* Sn2P2S6 (P21/c), (011) surface, ending in SnS over 2 S: r2SCAN meta-GGA tensile surface stress τ averaged over in-plane directions 0.0 N/m
* Ag2BaSiS4 (I222), (010) face, top layer 2 S, then BaAg2Si: r2SCAN meta-GGA tensile surface stress τ averaged over in-plane directions 0.9 N/m
* Sn7Mg12Ba2 (P-3), (0001) face, top layer BaMg6Sn3, then Sn: r2SCAN meta-GGA tensile surface stress τ averaged over in-plane directions 0.4 N/m
* Li2GeO3 (Cmc21), (100) face, top layer Li, then O: r2SCAN meta-GGA tensile surface stress τ averaged over in-plane directions 0.2 N/m
* tetragonal RuTa, (001) face, top layer a half layer of Ru, then Ta: r2SCAN meta-GGA tensile surface stress τ averaged over in-plane directions 2.5 N/m
* IrVGe (F-43m), (110) face, top layer IrVGe, then IrVGe: r2SCAN meta-GGA tensile surface stress τ averaged over in-plane directions 2.2 N/m
* beta-brass (CuZn) (Pm-3m), (110) surface, ending in CuZn over CuZn: r2SCAN meta-GGA tensile surface stress τ averaged over in-plane directions 2.6 N/m
* AuBaSbTe3 (P21/m), (11-1) face, top layer Te, then Ba: r²SCAN+rVV10 tensile surface stress τ averaged over in-plane directions 0.4 N/m
* In2AgSbTe2 (I-4m2), (001) face, top layer a half layer of Ag, then Te: r²SCAN+rVV10 tensile surface stress τ averaged over in-plane directions 0.2 N/m
* GaY3O (Cmcm), (010) face, top layer a half layer of O, then Y: r2SCAN meta-GGA tensile surface stress τ averaged over in-plane directions -0.1 N/m
* RhTaP (Pnma), (100) face, top layer Ta, then Rh: r2SCAN meta-GGA tensile surface stress τ averaged over in-plane directions -2.4 N/m
* Ca3Ge2As4 (P21/c), (010) face, top layer Ca2As2, then Ge: r2SCAN meta-GGA tensile surface stress τ averaged over in-plane directions 0.7 N/m